crystal; symmetry; theory; remark; ΔH_mix relative to K₄Ag₂SbBi (Amm2) and Cs₄Ag₂SbBi (Amm2) [meV per atom]
monoclinic CsK₃Ag₂SbBi; #6; DFT (LDA); doubtful: it includes the strain energy of another functional's geometry; 12.21